Calculated properties

We ran r2SCAN+SOC on orthorhombic Ca2MgPt2 [Immm, No. 71] (remark: not checked against measurements) and found that its ballistic-limit conductance per cross-sectional area, current crossing the (001) plane is 0.362 ×10¹⁵ S/m², its ballistic-limit conductance per cross-sectional area, current crossing the (100) plane is 0.494 ×10¹⁵ S/m², its ballistic-limit conductance per cross-sectional area, current crossing the (010) plane is 0.516 ×10¹⁵ S/m², its ballistic-limit conductance per cross-sectional area, current crossing the (110) plane is 0.511 ×10¹⁵ S/m², its ballistic-limit conductance per cross-sectional area, current crossing the (101) plane is 0.497 ×10¹⁵ S/m² and its ballistic-limit conductance per cross-sectional area, current crossing the (011) plane is 0.488 ×10¹⁵ S/m².

When Si–Si bond oxidation in SiF3-SiH3 (Si cluster model) by aqueous HO2⁻ (with 3 extra water molecules treated explicitly, 1 mol L⁻¹ etchant, oxidation via a multistep mechanism) is calculated with B3LYP-D4/C-PCM (remark: this method missed its lab check), the increase in Gibbs energy at 25 °C across the pair of points setting the barrier in ωB97M-V is 62.8 kJ/mol.

When the reaction cyclo[CH2CH2CH2CH2CH2CH]* → cyclo[CH2CH2CH2CH2CHCH]* + H* on Si-terminated hexagonal MoSi2(10-11) is calculated with harmonic transition-state theory on optB88-vdW//rev-vdW-DF2 (remark: the same calculation in rev-vdW-DF2 missed its lab check on barriers), the decadic logarithm of the forward rate coefficient in s⁻¹ at 200 °C is -1.0, the decadic logarithm of the forward rate coefficient in s⁻¹ at 300 °C is 1.5, the decadic logarithm of the forward rate coefficient in s⁻¹ at 400 °C is 3.3 and the log10 of the backward rate constant in site⁻¹ s⁻¹ at 300 °C and unit coverages is 0.4.

We ran optB88-vdW//rev-vdW-DF2 on the reaction chain-C6* → CCCC* + C2* on Al-terminated θ-CuAl2(001) (chain-C6: a chain of bare carbon atoms) (remark: not checked against measurements) and found that its surface reaction energy ΔE, each adsorbate in its own cell is 0.20 eV.

We ran r2SCAN on HSE06 geometries on a missing titanium atom (v(Ti)) in tetragonal SrTiO3 (charge -3, spin 1/2, about C1 symmetry, nucleus: Ti with 6 O at 1.85 to 2.07 Å, 3.94 Å from the atom with the most spin) (remark: this charge is never the stable one; some of the distortion may be the host's own; in a test radical the isotropic part was over 25% off the all-electron value) and found that its ⁴⁷Ti isotropic hyperfine coupling constant is 1.80 MHz and its A_dip(⁴⁷Ti) (A∥ = A_iso + 2A_dip) is -0.32 MHz.

We ran r2SCAN ΔSCF on r2SCAN+rVV10 geometries on an O atom (in C7H5CoO2; bonded to C) of reacted CoCp(CO)2 (inserted into a surface Si-Si bond) on Si(100)-(2×1), with one F on each dimer atom (coverage 0.85 per nm²) (remark: not checked against measurements; other products may be lower) and found that its core-level O 1s binding-energy shift (relative to O bonded to C in gaseous CoCp(CO)2) is -0.37 eV, its initial-state part of the O 1s shift (relative to O bonded to C in gaseous CoCp(CO)2) is 1.17 eV and its final-state (screening) part of the O 1s shift (relative to O bonded to C in gaseous CoCp(CO)2) is -1.54 eV.

When (dimethylamino)trimethylsilane adsorbed on amorphous InGaZnO4 with 6.9 OH/nm² (A = 1.16 nm², P = 10 Pa) is calculated with transition-state theory on rev-vdW-DF2//r2SCAN+rVV10 (remark: not checked against measurements; one patch of a glass that a learned potential made; the slab has a lower form), the log10 θeq of the intact molecule at 250 °C, neglecting reactions is -7.3.

We ran r2SCAN on As on Si's site next to Sn on Si's site in α-quartz SiO2 [P3221] (charge +1) and found that its net atomic charge from Bader analysis for one Si atom 4.2 Å from the center of the defect is 3.22 e, its net atomic charge from Bader analysis for one Si atom 4.6 Å from the center of the defect is 3.23 e and its net atomic charge from Bader analysis for one O atom 5.0 Å from the center of the defect is -1.62 e.

When a vacancy of Si in beta-Si3N4 [P63/m] (charge -3, spin 1/2, about Cs symmetry, nucleus: Si with 4 N at 1.65 to 1.78 Å, part of the defect, 1.65 Å from the atom with the most spin) is calculated with r2SCAN on HSE06 geometries (remark: the isotropic part lacks core polarization), the ²⁹Si isotropic hyperfine coupling constant is 32.5 MHz and the ²⁹Si anisotropic HFCC A_aniso (A∥ = A_iso + 2A_aniso) is -1.97 MHz.

When the reaction 1/2 [RuF5]2(g) + 5 Al(CH3)3(g) → Ru(s) + 5 Al(CH3)2F(g) + 5 CH3(g) is calculated with optB88-vdW//rev-vdW-DF2 (remark: this method missed its lab check, putting depositions too far uphill), the electronic energy change of the reaction, ΔE is -1.79 eV, the Gibbs free energy change at 200 °C for gaseous reactants and products each at 1 bar is -5.41 eV, the Gibbs free energy change at 300 °C for gaseous reactants and products each at 1 bar is -6.08 eV and the Gibbs free energy change at 400 °C for gaseous reactants and products each at 1 bar is -6.73 eV.

When a C atom (bonded to H and 2 C; one of 4 alike) of gaseous 1,5-cyclooctadiene (cod) (isolated molecule) is calculated with r2SCAN on r2SCAN+rVV10 geometries, the ground-state QTAIM charge of C is -0.07 e, the Bader atomic charge q(C) in the core-hole final state, hole charge counted is -1.20 e and the initial-state C 1s CLS range over like atoms (max − min) is 0.06 eV.

We ran r2SCAN on an O atom (bonded to 1 In and 3 Zn; 3.04 Å from the defect) at an O vacancy (charge +2; the missing O was bonded to 2 In and 2 Zn; nearest metals Zn at 2.0 Å, Zn at 2.4 Å, In at 2.4 Å, In at 2.7 Å and Zn at 3.0 Å) in amorphous oxide with a metal composition of In:Ga:Zn = 5:1:6 (remark: such values missed their lab check; a learned potential made the glass) and found that its C_Q(¹⁷O) is -2.13 MHz and its quadrupole asymmetry parameter η is 0.58.

When an isolated pair of neutral V and Ru atoms (lowest electronic state found) is calculated with scalar-relativistic r2SCAN, the energy of the highest occupied orbital at an internuclear distance of 0.25 Å is -4.33 eV, the energy of the highest occupied orbital at an internuclear distance of 0.3 Å is -6.50 eV, the energy of the highest occupied orbital at an internuclear distance of 0.35 Å is -6.41 eV, the energy of the highest occupied orbital at an internuclear distance of 0.4 Å is -4.88 eV, the energy of the highest occupied orbital at an internuclear distance of 0.45 Å is -3.36 eV and the energy of the highest occupied orbital at an internuclear distance of 0.5 Å is -2.98 eV.

When interstitial aluminum (Al(i)) diffusion in zinc-blende GaAs (path: the lowest for long-range travel, charge +1) is calculated with HSE06 (remark: a rival form or path lies close; the same calculation in r2SCAN missed its lab check), the volume of migration, defined as +∂Em/∂p is 4.4 Å³, the strain derivative of the migration barrier for biaxial strain in the (001) plane (tensile positive) is -23 meV/%, the smallest signed change in migration barrier per unit tensile strain over all orientations, uniaxial stress along [110] is -45 meV/% and the maximum strain derivative of the migration barrier over orientations, uniaxial stress along [110] (tensile strain positive) is 23 meV/%.

When a Zn atom (bonded to 5 O; to 4 O without the defect; 2.62 Å from the defect) at interstitial H (charge -1; as a hydroxyl; nearest metals Ga at 2.3 Å, Ga at 2.4 Å, Zn at 2.6 Å, Zn at 2.6 Å and Zn at 2.6 Å) in amorphous oxide with a metal composition of In:Ga:Zn = 2:1:1 is calculated with r2SCAN (remark: not checked against measurements; a learned potential made the glass; it may ionize in a larger cell; metals trap two of the electrons, and in HSE06 such forms are almost never as stable as charge +1; without the cell's charged background, about 0.2 eV higher per unit of positive charge; with the core hole its sign may differ), the Zn 1s BE shift (initial state only) vs. mean Zn BE of the defect-free film is -0.04 eV and the initial-state chemical shift of the Zn 1s XPS binding energy from the same atom's defect-free value is -0.21 eV.

We ran LAK + Boltzmann transport with a constant relaxation time on tetragonal Hf2CuSb3 [P-4m2, No. 115] (r2SCAN-optimized geometry) (remark: the same calculation in r2SCAN missed its lab check on Hall coefficients for a constant mean free path; a component's sign depends on the scattering that is assumed; so anisotropic that a polycrystal's value can lie far from the mean) and found that its ordinary low-field Hall coefficient RH for B ∥ a at 295 K (negative for electrons) is 2.26 ×10⁻¹⁰ m³/C, its ordinary Hall coefficient R0 in the low-field limit (T = 295 K, H ∥ c, negative for electrons) is 1.75 ×10⁻¹⁰ m³/C and its direction-averaged ordinary low-field Hall coefficient RH at 295 K (negative for electrons) is 2.09 ×10⁻¹⁰ m³/C.

When an In atom (bonded to 6 O; 3.21 Å from the defect) at an O vacancy (charge +2; the missing O was bonded to 1 In and 2 Ga; nearest metals Ga at 2.0 Å, Ga at 2.1 Å, In at 2.2 Å, Ga at 3.2 Å and In at 3.2 Å) in indium gallium oxide (amorphous, 3 In per 1 Ga) is calculated with HSE06 on r2SCAN geometries (remark: such values missed their lab check, which had only other elements; a learned potential made the glass), the ¹¹⁵In quadrupolar coupling constant C_Q is -255 MHz.

We ran HSE06 on interstitial hydrogen (H(i)) in monoclinic HfO2 (global-minimum configuration found for each charge state) (remark: not checked against measurements) and found that its ε(+1/-1) − E_VBM at ΔV/V = -1.5% (hydrostatic) is 4.088 eV, its ε(+1/-1) − E_VBM at ΔV/V = +1.5% (hydrostatic) is 4.039 eV, its ε(+1/-1) − E_VBM at +2% biaxial (001) strain is 4.000 eV, its CTL (+1/-1) referenced to the valence band edge at -1% strain, uniaxial loading along [100] is 4.105 eV and its CTL (+1/-1) referenced to the valence band edge at +1% strain, uniaxial loading along [100] is 4.002 eV.

When gaseous SnCl3(NCO) (name: trichloro(isocyanato)tin) is calculated with PBE0-D3(BJ)//ωB97X-D3(BJ) (remark: not checked against measurements), the ionization energy without geometry relaxation is 11.23 eV, the ionization energy (adiabatic) is 10.75 eV, the VEA is 1.30 eV, the EA_adiab is 2.57 eV and the vertical photodetachment energy of the anion is 3.86 eV.

When the dissociation of Al(N(CH3)2)(CH3)* into Al(CH3)* and N(CH3)2* on Al-terminated Al3Ta(110) is calculated with rev-vdW-DF2 (remark: this method puts whole depositions too far uphill), the surface reaction energy ΔE, each adsorbate in its own cell is 0.53 eV.

We ran CCSD(T)//ωB97X-D3(BJ) on the gas-phase dissociative ionization e⁻ + InEtCl → InEt⁺ + Cl + 2 e⁻ (remark: not checked against measurements) and found that its 0 K thermochemical limit for the reaction is 9.81 eV.

When interstitial aluminum (Al(i)) in diamond (C) (N_defect = 1e20 cm^-3, charge state -1, free-carrier scattering omitted) is calculated with HSE06 (partly with r2SCAN force constants) + T-matrix and Boltzmann transport (remark: the same calculation in r2SCAN missed its lab check on dopants that give free carriers; from a small supercell, whose images affect the defect strongly), the LTC at 300 K with a 20 nm boundary MFP is 53.3 W m-1 K-1, the LTC at 300 K with a 100 nm boundary MFP is 117 W m-1 K-1 and the LTC at 300 K with a 1000 nm boundary MFP is 220 W m-1 K-1.

When the gas-phase reaction HfI4 + Si(NH2)4 → Hf(NH2)I3 + SiI(NH2)3 (second reactant: a molecular model of an amino group; surface modeled: silicon nitride) is calculated with ωB97X-D3(BJ), the Hf–N internuclear separation for the new bond in the first-listed product is 1.99 angstrom, the Mayer bond order between the newly bonded Hf and N atoms in the first product is 1.26 and the Hirshfeld charge of Hf in the first product is 0.51 e.

We ran HSE06 on r2SCAN geometries on an O atom (of a hydroxyl; neighbours In at 2.17 Å (which has 6 O), In at 2.37 Å (6 O), In at 2.45 Å (5 O); H at 0.976 Å; 0.98 Å from the defect) at an O vacancy holding two H (charge +2; as one H on metal and a hydroxyl; the missing O was bonded to 4 In; nearest metals In at 2.0 Å, In at 2.3 Å, In at 2.4 Å, In at 3.0 Å and In at 3.7 Å) in In2O3 in the amorphous state (remark: such values missed their lab check; a learned potential made the glass) and found that its C_Q(¹⁷O) is -5.34 MHz and its quadrupole asymmetry parameter η is 0.32.

When an adjacent top–bottom S vacancy pair in free-standing monolayer 1T-SnS2 is calculated with dielectric-dependent range-separated hybrid r2SCAN (remark: such values missed their lab check), the acceptor level (0/-1) above Ev is 3.23 eV, the acceptor level (0/-1) below Ec is 0.36 eV and the (0/-1) charge transition level relative to the vacuum level is -4.80 eV.

We ran B3LYP-D4/C-PCM with no outer waters on the [Mn(HO2)2(H2O)4]⁺ cation in water (octahedral, quintet, ligand bound by 2 O, protonated at O ×2; ligand, in any protonation state: peroxide) and found that its length of the manganese–oxygen bond to the ligand is 1.887 angstrom, its shortest Mn–OH2 bond length is 2.057 angstrom and its length of the longest manganese–water bond is 2.268 angstrom.

We ran LDA + Landauer transport on the fcc Cu Σ13 (431)[-111] symmetric tilt GB with Co at the boundary (substituted for Cu, areal solute concentration 3.07 atoms/nm²) (remark: the same calculation in r2SCAN missed its lab check on pure metals' clean boundaries; the functionals differ widely on the added resistance; what a magnetic solute adds depends strongly on the functional; may not be converged) and found that its AR_↑ is 0.369 fΩ m² and its spin-down specific resistance is 1.73 fΩ m².

When monoclinic HfO2 of space group P21/c doped with Y (12.5% of cation sites) and Si (6.25% of cation sites), compensated by vacancies on 3.12% of O sites (zero stress, one Hf26Y4Si2O62 special quasirandom structure (SQS)) is calculated with LDA, the tr(ε^S)/3 (static, relative) is 16.4, the lowest eigenvalue of the clamped static dielectric tensor is 14.2, the median principal value of the static relative permittivity tensor, constant strain is 17.0 and the largest principal static dielectric constant at fixed strain is 18.1.

We ran LC-ωPBE-D3(BJ)/SMD//B3LYP-D4 on Si-H scission by OH⁻ (aq., SiH(GeH3)F-H cluster for SiGe) (extra explicit waters: 3, etchant: 1 M, mechanism: associative) (remark: this method missed its lab check; rough, as its top isn't a saddle) and found that its Gibbs free energy of activation ΔG‡ at 25 °C for the greatest climb from the reactants or any previously reached minimum is 56.7 kJ/mol and its log10 of the Eyring rate constant per bond (s⁻¹) at 25 °C and 1 M etchant is 2.9.

We ran LDA on wurtzite Al0.67Sc0.33N with Ga on 16.7% of the cation sites ((0001) film at +2% biaxial strain, one quasi-random Al24Sc16Ga8N48 cell) (remark: not checked against measurements) and found that its lattice parameter a is 3.314 angstrom and its unit-cell edge c is 4.835 angstrom.

When the reaction SiCl3CH3* → CH3* + SiCl3* on Si-terminated MnP-type RhSi(011) (axes b < a < c) is calculated with harmonic transition-state theory on RPBE//rev-vdW-DF2 (remark: a structure isn't fully relaxed), the log10 of the backward rate constant in site⁻¹ s⁻¹ at 300 °C and unit coverages is -5.4 and the log10 of the reaction probability per incident gas molecule at 300 °C is -20.2.

We ran RPBE//rev-vdW-DF2 on the reaction CH3I* → CH3* + I* on Al/Ir-terminated IrAl(110) and found that its forward activation barrier from the adsorbed reactant is 0.97 eV and its transition-state level on the energy profile, with the gas-phase reactant as zero is 0.71 eV.